| compound | space group | functional | remark | PbTiO3–GeTiO3 mixing energy (P4mm endmembers as reference) [meV atom⁻¹] |
|---|---|---|---|---|
| Ge1 O6 Pb1 Ti2 | I4mm | r2SCAN | doubtful: the cell and its end members may not have kept one structure | -19.09 |